[HSE06] Sb substituting for Ge at the interface between GeO2 and the Ge(111) substrate, 1.79×10¹⁴ atoms/cm² (remark: another sort of site lies lower; energies inside the oxide are probably several eV too high; an idealized interface; this method failed its lab check): relative energy when substituting for Ge in the bulk-like region of Ge (main interface site = 0) = 0.08 eV, solute energy relative to the main interface site (Ge site, third atomic layer on the Ge side) = 0.00 eV, E(X_O, interface) − E(X, main interface site) = -0.20 eV, E(Ge site, bulk GeO2) − E(main interface site) = 1.33 eV
[r2SCAN+rVV10 with HSE06 band edges] PtCoO2(01-12) (R-3m)/indium nitride (11-20) (P63mc) interface (remark: this method failed a lab check: a barrier's change between two metals on one substrate): Φ_Bn = -0.72 eV, Φ_Bp = 1.40 eV
[r2SCAN+rVV10 with HSE06 band edges] cuprous oxide (110) (Pn-3m)/indium oxyfluoride (101) (Fddd) heterostructure: VBO (Cu2O − InOF) = 2.43 eV, CBO (Cu2O − InOF) = 1.24 eV
[r2SCAN+rVV10 with HSE06 band edges] silver thioarsenate (010) (Pmn21)/Cu2HgSiSe4(010) (Pmn21) heterostructure: VBO (Ag3AsS4 − Cu2HgSiSe4) = -0.47 eV, CBO (Ag3AsS4 − Cu2HgSiSe4) = 0.07 eV
[HSE06] O as an interstitial at the interface of CoSi2(111) on Si(111), type B, 1.95×10¹⁴ per cm² (remark: an idealized interface; the same calculation in r2SCAN failed its lab check): ΔΦ_Bn (doped − undoped) = -0.07 eV
[r2SCAN+rVV10] nickel monoaluminide (110) (Pm-3m)/barium titanate (010) (Amm2) junction (remark: this method failed a lab check: work of separation): work of separation (WoS) = 1.30 J/m2
[r2SCAN+rVV10 with HSE06 band edges] monolayer MoTe2 on ZrSiS (remark: this method failed a lab check: a barrier's change between two contacts, against spectra): Φ_Bn = 1.066 eV, Φ_Bp = 0.31 eV
[r2SCAN+rVV10] titanium carbide (100) (Fm-3m)/actinium(100) (Fm-3m) junction: work of separation (WoS) = 1.87 J/m2, smallest cross-interface atomic separation = 2.70 Å, work function difference (TiC minus Ac) = 2.02 eV